Q: What does DFT (LDA) give for CaZn<sub>3</sub>Se<sub>4</sub> (P-43m)?
A: The formation energy is -0.83 eV per atom.